[r²SCAN] FeCuGe (P4/nmm): mean interband ε2 from 800 to 2500 nm = 27
[r²SCAN] Ag2AuGa (Pnma): mean interband ε2 from 800 to 2500 nm = 52
[r²SCAN+rVV10] Y2NiTe (R3m, No. 160): mean interband ε2 from 800 to 2500 nm = 27
[r²SCAN] Mg4Pd2PtAu (R-3m, No. 166): mean interband ε2 from 800 to 2500 nm = 23
[r²SCAN] Ag8Zn4Ga (C2/m): mean interband ε2 from 800 to 2500 nm = 33
[r²SCAN] YNi2As2 (P4/nmm, No. 129): mean interband ε2 from 800 to 2500 nm = 36
[r²SCAN] HfWMn2 (P4/mmm, No. 123): mean interband ε2 from 800 to 2500 nm = 16
[r²SCAN+rVV10] TiTa2S6 (C2/m): mean interband ε2 from 800 to 2500 nm = 4.1
[r²SCAN] Ag4Au3Zn (C2/m, No. 12): mean interband ε2 from 800 to 2500 nm = 26
[r²SCAN] MgPdIr2O6 (Cmmm): mean interband ε2 from 800 to 2500 nm = 5.8
[r²SCAN] Y3RhIr2 (P4/mmm, No. 123): mean interband ε2 from 800 to 2500 nm = 49
[r²SCAN] Pd8Sn2S (Immm, No. 71): mean interband ε2 from 800 to 2500 nm = 32
[r²SCAN] La2Ru4Ge3P (P4mm, No. 99): mean interband ε2 from 800 to 2500 nm = 20
[r²SCAN] Sc3AgAl3Sn2 (P-62m): mean interband ε2 from 800 to 2500 nm = 29
[r²SCAN] La2Ru2Ga2B (C2/m, No. 12): mean interband ε2 from 800 to 2500 nm = 28
[r²SCAN] niobium digermanide (Fddd, No. 70): mean interband ε2 from 800 to 2500 nm = 23